At the PBEsol level, a v<sub>O</sub>[0] center (site 3 of 3) in NbTi<sub>3</sub>O<sub>8</sub> (Cmmm) (relative to the pure elements, supercell of 24 atoms) shows a formation energy E<sub>f</sub> of 5.42 eV. According to PBE, a neutral Nb vacancy (next to 4 As and 2 P) in TaNb3AsP3 (Pmm2) (32-atom cell, from the pure elements) has a formation energy E<sub>f</sub> of 3.62 eV. According to PBEsol, a v<sub>Si</sub>[0] center (next to 2 Co and 2 Ni) in Co<sub>3</sub>NiSi<sub>8</sub> (Cmmm) (relative to the pure elements, supercell of 24 atoms) has a formation energy E<sub>f</sub> of 2.68 eV. At the SevenNet-l3i5 (machine-learned potential) level, a Cu<sub>i</sub>[0] center in wurtzite boron phosphide (P6<sub>3</sub>mc) (36-atom supercell, P-rich conditions) shows a formation energy E<sub>f</sub> of 2.23 eV. According to r2SCAN, a Se<sub>Ga</sub>[0] center (next to 1 Ga and 3 Se) in ordered GaSe<sub>0.5</sub>S<sub>0.5</sub> (P6<sub>3</sub>mc) (32-atom supercell at -1.5% equibiaxial strain parallel to (0001), pure elements as reservoirs) (remark: doubtful: it includes the strain energy of another functional's geometry) has a formation energy E<sub>f</sub> of 2.95 eV. At the r2SCAN level, a neutral Nb vacancy (6-fold site) in Ta2NbN3 (P3) (36-atom cell, from the pure elements) shows a formation energy E<sub>f</sub> of 4.01 eV. At the MACE-MPA-0 (machine-learned potential) level, a neutral Cu interstitial in CuAg7O4 (R-3m) (24-atom cell, from the pure elements) shows a formation energy E<sub>f</sub> of 0.43 eV. According to optB86b-vdW, a v<sub>Li</sub>[0] center (site 1 of 2) in Li<sub>3</sub>Al<sub>2</sub>GaO<sub>6</sub> (C2/m) (relative to the pure elements, supercell of 48 atoms) (remark: doubtful: it includes the strain energy of another functional's geometry) has a formation energy E<sub>f</sub> of 5.08 eV. According to PBEsol, a N<sub>i</sub>[0] center in face-centered cubic iridium (relative to the pure elements, supercell of 27 atoms) (remark: doubtful: it includes the strain energy of another functional's geometry) has a formation energy E<sub>f</sub> of 2.79 eV. At the LAK level, a neutral I vacancy in demicheleite-(I) (BiSI) (Pnma) (24-atom cell, from the pure elements) (remark: doubtful: it includes the strain energy of another functional's geometry) shows a formation energy E<sub>f</sub> of 2.13 eV. At the PBE+D3 level, a Sn<sub>Ge</sub>[0] center in Si<sub>3</sub>GeSn<sub>2</sub> (P3m1) (relative to the pure elements, supercell of 24 atoms) (remark: doubtful: it includes the strain energy of another functional's geometry) shows a formation energy E<sub>f</sub> of 0.28 eV. According to LDA, a v<sub>Se</sub>[0] center (site 2 of 3) in ordered TiS<sub>0.5</sub>Se<sub>1.5</sub> (P3m1) (relative to the pure elements, supercell of 24 atoms) has a formation energy E<sub>f</sub> of 2.85 eV. According to PBE, a Te<sub>Pt</sub>[0] center in PtTe (R-3m) (28-atom supercell, Pt-rich conditions) (remark: doubtful: it includes the strain energy of another functional's geometry) has a formation energy E<sub>f</sub> of 1.82 eV. According to PET-OMat-S+D3(BJ) (machine-learned potential), a neutral Se-on-Ga antisite in InGaSe2 (P-6m2) (32-atom cell, from the pure elements) has a formation energy E<sub>f</sub> of 2.05 eV. At the MACE-MPA-0 (machine-learned potential) level, a v<sub>Ru</sub>[0] center in rutile ruthenium dioxide (24-atom supercell, O-rich conditions) shows a formation energy E<sub>f</sub> of -0.46 eV. According to MACE-MPA-0 (machine-learned potential), a neutral Mo vacancy in TaWMoN3 (Pmn21) (24-atom cell, from the pure elements) has a formation energy E<sub>f</sub> of 0.36 eV. According to PBE, a v<sub>Al</sub>[0] center in In<sub>3</sub>GaAl<sub>2</sub>Sb<sub>6</sub> (P-4m2) (relative to the pure elements, supercell of 24 atoms) has a formation energy E<sub>f</sub> of 2.34 eV. At the PBEsol level, an Ir<sub>Y</sub>[0] center in C15 YIr<sub>2</sub> (Fd-3m) (24-atom supercell, Ir-rich conditions) shows a formation energy E<sub>f</sub> of 1.45 eV. At the PBE+D3(BJ) level, a v<sub>In</sub>[0] center (next to 1 In and 3 Se) in In<sub>3</sub>GaSe<sub>2</sub>S<sub>2</sub> (P3m1) (relative to the pure elements, supercell of 32 atoms) shows a formation energy E<sub>f</sub> of 2.78 eV. According to r2SCAN, a Ti<sub>Si</sub>[0] center (next to 2 Hf, 9 Si and 3 Ti) in ordered Hf<sub>0.25</sub>Ti<sub>0.75</sub>Si<sub>2</sub> (C222) (relative to the pure elements, supercell of 36 atoms) has a formation energy E<sub>f</sub> of 1.15 eV. According to MS2, a v<sub>N</sub>[0] center (next to 1 Ge, 1 Si and 2 Sn) in Sn<sub>3</sub>GeSi<sub>2</sub>N<sub>8</sub> (Imm2) (relative to the pure elements, supercell of 28 atoms) (remark: doubtful: it includes the strain energy of another functional's geometry) has a formation energy E<sub>f</sub> of 1.79 eV. At the PBEsol level, a v<sub>O</sub>[0] center (next to 1 Ta and 1 Ti) in Ba<sub>3</sub>TaTi<sub>2</sub>O<sub>9</sub> (P-3m1) (relative to the pure elements, supercell of 30 atoms) (remark: doubtful: it includes the strain energy of another functional's geometry) shows a formation energy E<sub>f</sub> of 6.49 eV. At the r2SCAN+D3(BJ)-ATM level, a P<sub>Ti</sub>[0] center in a sheet of TiPBr (relative to the pure elements, supercell of 36 atoms) (remark: doubtful: it includes the strain energy of another functional's geometry) shows a formation energy E<sub>f</sub> of 2.19 eV. According to PBE, a neutral Sb-on-Al antisite in InAlAsSb (Pmm2) (32-atom cell, from the pure elements) (remark: doubtful) has a formation energy E<sub>f</sub> of 1.51 eV.